| crystal | space group | system | theory | remark | result |
|---|---|---|---|---|---|
| orthorhombic zinc germanium dinitride | - | - | GGA-PBEsol | - | harmonic average of the effective mass of holes over crystal directions 0.478 mₑ |
| Ge5Si9 | R3m | - | LDA | - | harmonic average of the effective mass of holes over crystal directions 0.157 mₑ |
| B3 aluminium arsenide | - | - | RPBE | - | harmonic average of the effective mass of holes over crystal directions 0.242 mₑ |
| TlSrLaWO6 | F-43m | - | GGA-PBE | - | harmonic average of the effective mass of holes over crystal directions 0.985 mₑ |
| Ga3PAs2 | P3m1 | at a pressure of 2 GPa | GLLB-SC | - | harmonic average of the effective mass of holes over crystal directions 0.178 mₑ |
| SrAl2ZrO6 | P4/mmm | - | GGA-PBEsol | - | harmonic average of the effective mass of holes over crystal directions 0.780 mₑ |
| InGa2AlO6 | Cm | biaxially strained by +1.6% in the (001) plane, cell otherwise fixed | GGA-PBEsol | doubtful | harmonic average of the effective mass of holes over crystal directions 1.820 mₑ |
| ZnSnO2 | P4mm | - | r2SCAN+D3(BJ) | - | harmonic average of the effective mass of holes over crystal directions 0.877 mₑ |
| BAl2PAs2 | Imm2 | - | GGA-PBE | - | harmonic average of the effective mass of holes over crystal directions 0.254 mₑ; G_H 54.49 GPa; Young's modulus (Voigt–Reuss–Hill average) 134.8 GPa; ν_VRH 0.237; hardness (Vickers, empirical estimate) 8.228 GPa |
| ordered In0.5Al0.5N | P-4m2 | lattice fixed to that of GaAlN2 | revTPSS | - | harmonic average of the effective mass of holes over crystal directions 0.440 mₑ |
| indium(II) selenide (InSe) | - | nanosheet | PBE+D3(BJ) | - | harmonic average of the effective mass of holes over crystal directions 4.772 mₑ |
| magnesium hafnate (MgHfO3) | Cmce | - | LDA+U | - | harmonic average of the effective mass of holes over crystal directions 1.415 mₑ |